DD-PBE0 on HSE06 geometries predicts that Sn on In's site next to Zn on Ga's site in InGaZnO4 (P2/m) (Ga and Zn ordered in rows, charge +1, spin 1/2, on the In site with 6 O at a mean 2.19 Å, about Cs symmetry, nucleus: Zn with 4 O at 1.97 Å, part of the defect, 2.52 Å from the atom with the most spin) has a C_Q(⁶⁷Zn) of 7.90 MHz and a Voronoi spin population of the atom of 0.008 electrons. r2SCAN on HSE06 geometries predicts that the vacancy-O pair (V_Si–Oᵢ) in beta-Si₃N₄ (charge -3, spin 1/2, about Cs symmetry, nucleus: N with 2 Si at 1.61 to 1.62 Å, 3.65 Å from the atom with the most spin) has a ¹⁴N nuclear quadrupole coupling constant of 1.07 MHz and a Voronoi spin population of the atom of 0.032 electrons. transition-state theory on r2SCAN+rVV10 predicts that the reaction O-H* + SiPh(OMe)3 → O-SiPh(OMe)2* + MeOH (SiPh(OMe)3 = trimethoxy(phenyl)silane) on a-HfO₂ with an OH site density of 6.7 sites/nm² (1.19 nm² cell, gas at 10 Pa) (remark: not checked against measurements; one patch of a glass that a learned potential made) has an E_a,des of the gaseous product at 250 °C (Arrhenius) of 0.56 eV, a log10 of the frequency factor for desorption of the gaseous product in s⁻¹ at 250 °C of 16.5 and a decadic logarithm of the rate constant for release of the gaseous product from the surface in s⁻¹ at 250 °C of 11.1. ωB97X-D3(BJ) gives gaseous NbCl5(CO)⁺ (doublet, cation of: carbonylpentachloroniobium) a largest angle subtended at Nb by two Cl atoms of 150 deg.